ordered Ge₁.₅Sn₀.₅SiN₄ (space group Pm, monoclinic) | LDA (remark: doubtful: it includes the strain energy of another functional's geometry) | energy of mixing from Ge3Si3N8 and Ge3Sn3N8 in the Pm structure 39.61 meV/atom